DFT results

Within PBEsol0, Sn$_{5}$S$_{7}$Se$_{3}$ (P3m1, No. 156) (P3m1 chemical order, 10% hetero-pairs) is found to have a calculated minimum direct band gap of 2.306 eV. ZrSSe (P3m1, No. 156) was studied in MACE-MPA-0+D3(BJ) (machine-learned potential), where its shear modulus (VRH average) equals 22.57 GPa, its polycrystalline Young's modulus (Hill) equals 55.81 GPa, its c$_{11}$ equals 126.8 GPa, its c$_{12}$ equals 22.86 GPa, its c$_{13}$ equals 8.16 GPa and its c$_{33}$ equals 39.27 GPa. FeSbTe$_{4}$ (P2/m, No. 10) was studied in rev-vdW-DF2, where its unit-cell parameter a equals 5.527 Å, its b equals 3.936 Å, its cell parameter along the c axis equals 7.368 Å, its calculated density equals 7.146 g/cm^3, its average distance from each atom to its closest neighbor equals 2.651 Å and its lattice angle β of the conventional cell equals 94.18 °. TiTaN2 (P4/mmm) (+3% biaxial strain in the (001) plane, other dimensions held) was studied in PET-OMat-S (machine-learned potential), where its strain energy per atom equals 39.60 meV atom⁻¹ and its direction-averaged in-plane stress σ$_{ip}$ (positive for tension) equals 18.55 GPa.